DFT results

gas-phase protolysis CoCp2 + HI → CoCpI + CpH by ωB97X-D3(BJ) → length of the first reactant's cobalt–carbon bond undergoing reaction 2.08 Å, Mayer's bond order for the reacting cobalt-carbon bond in the first-listed reactant 2.18, Hirshfeld charge of Co in the first reactant 0.12 e, H–I interatomic distance for the bond undergoing reaction in the second reactant 1.61 Å, Mayer bond order of the reacting H-I bond in the second reactant 0.99
transition state for conversion of Co(CH2CHCH2)(CO)3 and CH3OH into Co(CH3O)(CO)3 and CH3CHCH2 by homogeneous vapor-phase protonolysis, singlet reaction channel by ωB97X-D3(BJ) → length of the breaking Co–C bond 2.17 Å, Mayer bond order of the scissile cobalt–carbon bond 0.80, length of the breaking H–O bond 1.21 Å, Mayer bond order of the scissile hydrogen–oxygen bond 0.42, Co-O distance (forming bond) 1.94 Å, forming-bond Co-O Mayer BO 0.53
gaseous Co(CO)3(NO), name: tricarbonyl(nitrosyl)cobalt by ωB97X-D3(BJ) → central atom–ligand distance d(Co–C) 1.846 Å, Co–N separation 1.682 Å, C-Co-C bond angle 102 °, ∠C–Co–N 116 °
post-reaction complex of the ligand exchange Co(CH2CHCH2)(CO)3 + BH3 → CoH(CO)3 + BH2CH2CHCH2 in the gas phase, S = 0 by ωB97X-D3(BJ) → cobalt–carbon distance for the bond that the reaction cleaves 2.11 Å, Mayer bond index of the Co-C bond that the reaction cleaves 1.11, boron–hydrogen distance for the bond that the reaction cleaves 1.45 Å, Mayer bond index of the B-H bond that the reaction cleaves 0.31, Co–H distance (bond formed in the reaction) 1.54 Å, Mayer bond index of the Co-H bond that the reaction creates 0.55